* Ti(C2H4)I3 adsorbed on the (110) facet of Al3Ti with Al as the terminating layer: rev-vdW-DF2 (remark: some starts fell apart, so it may be short-lived) Ti–H bond distance in the adsorbate 2.12 Å, max. Ti-I bond length (adsorbate) 2.93 Å
* Ti(C2H5)Br3* on γ-TiAl(110) with Al termination: rev-vdW-DF2 Ti–H bond distance in the adsorbate 2.10 Å, d_C–C of the adsorbed species 1.54 Å